{"compound": "3C-carborundum", "system": "Ag-on-Si substitution (AgSi), 3C polytype, charge -2, spin 1/2, about C3v symmetry, nucleus: Si with 4 C at 1.84 to 1.91 Å, 1.84 Å from the atom with the most spin, mean of 3 alike", "method": "HSE06", "remark": "the isotropic part lacks core polarization", "smallest-magnitude principal value of the ²⁹Si hyperfine tensor [MHz]": 22.3, "²⁹Si hyperfine parameter A_2 (principal values ordered by magnitude) [MHz]": 22.5, "²⁹Si principal hyperfine coupling constant of largest magnitude [MHz]": 23.2}
{"compound": "diamond cubic Si", "space_group": "Fd-3m", "system": "Te on Si's site next to interstitial F, charge 0, spin 1/2, about C3v symmetry, nucleus: Si with 1 F at 1.72 Å, 3 Si at 2.36 Å and 1 Te at 2.90 Å, 4.5 Å from the atom with the most spin", "method": "HSE06", "remark": "the cell is far too small for this state; sensitive to the k-mesh; rough, as it's sensitive to the k-mesh; the isotropic part lacks core polarization", "smallest-magnitude principal value of the ²⁹Si hyperfine tensor [MHz]": -32.5, "²⁹Si hyperfine parameter A_2 (principal values ordered by magnitude) [MHz]": -32.7, "²⁹Si principal hyperfine coupling constant of largest magnitude [MHz]": -32.7}
{"compound": "ZrSiO4", "space_group": "I41/amd", "system": "interstitial H next to interstitial H, charge -1, spin 1/2, about C1 symmetry, nucleus: Si with 4 O at 1.61 to 1.64 Å, 3.69 Å from the atom with the most spin", "method": "HSE06", "remark": "this charge is never the stable one; the isotropic part lacks core polarization", "smallest-magnitude principal value of the ²⁹Si hyperfine tensor [MHz]": -1.47, "²⁹Si hyperfine parameter A_2 (principal values ordered by magnitude) [MHz]": -1.93, "²⁹Si principal hyperfine coupling constant of largest magnitude [MHz]": -3.55}
{"compound": "β-trisilicon tetranitride", "system": "defect pair of a Ti-on-Si substitution and Si on the N site (TiSi–SiN), charge +3, spin 1, on the N site with 3 Si at a mean 1.74 Å, about Cs symmetry, nucleus: Si with 4 N at 1.72 to 1.78 Å, 3.99 Å from the atom with the most spin, mean of 2 alike", "method": "HSE06", "remark": "the isotropic part lacks core polarization", "smallest-magnitude principal value of the ²⁹Si hyperfine tensor [MHz]": -4.39, "²⁹Si hyperfine parameter A_2 (principal values ordered by magnitude) [MHz]": -4.55, "²⁹Si principal hyperfine coupling constant of largest magnitude [MHz]": -5.91}
{"compound": "zircon-type hafnium(IV) silicate", "system": "defect pair of a H interstitial defect and Si on the Hf site (H(i)–Si(Hf)), charge 0, spin 1/2, about C1 symmetry, nucleus: Si with 3 O at 1.68 to 1.74 Å, part of the defect and with the most spin", "method": "HSE06", "remark": "this charge is never the stable one; the isotropic part lacks core polarization", "smallest-magnitude principal value of the ²⁹Si hyperfine tensor [MHz]": -1988, "²⁹Si hyperfine parameter A_2 (principal values ordered by magnitude) [MHz]": -1990, "²⁹Si principal hyperfine coupling constant of largest magnitude [MHz]": -2160}
{"compound": "Si2N2O (disilicon dinitride oxide)", "space_group": "Cmc21", "system": "Co-on-Si substitution (CoSi), charge +1, spin 3, about C1 symmetry, nucleus: Si with 1 O at 1.61 Å and 3 N at 1.71 to 1.76 Å, 3.22 Å from the atom with the most spin, mean of 2 alike", "method": "HSE06", "remark": "the isotropic part lacks core polarization", "smallest-magnitude principal value of the ²⁹Si hyperfine tensor [MHz]": 3.12, "²⁹Si hyperfine parameter A_2 (principal values ordered by magnitude) [MHz]": 3.99, "²⁹Si principal hyperfine coupling constant of largest magnitude [MHz]": 4.34}
{"compound": "low quartz (silicon(IV) oxide)", "system": "defect pair of interstitial O and a Zr-on-Si substitution (O(i)–Zr(Si)), charge +1, spin 1/2, about C1 symmetry, nucleus: Si with 4 O at 1.59 to 1.71 Å, 2.52 Å from the atom with the most spin", "method": "HSE06", "remark": "the isotropic part lacks core polarization", "smallest-magnitude principal value of the ²⁹Si hyperfine tensor [MHz]": 4.78, "²⁹Si hyperfine parameter A_2 (principal values ordered by magnitude) [MHz]": 9.12, "²⁹Si principal hyperfine coupling constant of largest magnitude [MHz]": 9.38}
{"compound": "zincblende SiGe", "system": "defect pair of a F interstitial defect and a B-on-Ge substitution (F(i)–B(Ge)), an ordered alloy, charge -1, spin 1/2, about Cs symmetry, nucleus: Si with 4 Ge at 2.36 to 2.41 Å, 2.36 Å from the atom with the most spin, mean of 2 alike", "method": "HSE06", "remark": "this charge is never the stable one; probably depends on the cell's size; the isotropic part lacks core polarization", "smallest-magnitude principal value of the ²⁹Si hyperfine tensor [MHz]": -73.2, "²⁹Si hyperfine parameter A_2 (principal values ordered by magnitude) [MHz]": -73.8, "²⁹Si principal hyperfine coupling constant of largest magnitude [MHz]": -82.6}
{"compound": "wurtzite aluminium nitride", "system": "defect pair of interstitial N and a Si-on-Al substitution (N(i)–Si(Al)), charge +1, spin 1/2, about Cs symmetry, nucleus: Si with 4 N at 1.70 to 1.76 Å, part of the defect, 1.7 Å from the atom with the most spin", "method": "HSE06", "remark": "the isotropic part lacks core polarization", "smallest-magnitude principal value of the ²⁹Si hyperfine tensor [MHz]": 19.0, "²⁹Si hyperfine parameter A_2 (principal values ordered by magnitude) [MHz]": 19.2, "²⁹Si principal hyperfine coupling constant of largest magnitude [MHz]": 21.6}